Simulation summary

We ran hybrid DFT (HSE06) on the germanium-zinc pair (Ge_Al–Zn_Al) in wurtzite aluminum nitride (charge +1, spin 1/2, about C1 symmetry, nucleus: N with 3 Al at 1.85 to 1.89 Å and 1 Zn at 1.95 Å, 3.29 Å from the atom with the most spin) and found that its isotropic ¹⁴N hyperfine coupling a is 2.48 MHz, its axial ¹⁴N hyperfine coupling b (A∥ = a + 2b) is 3.59 MHz, its quadrupole coupling eQVzz/h of ¹⁴N is 1.09 MHz, its field-gradient asymmetry η is 0.40, its net spin on the atom (in its Voronoi cell) is 0.067 electrons and its net s spin on the atom (in its PAW sphere) is 0.002 electrons.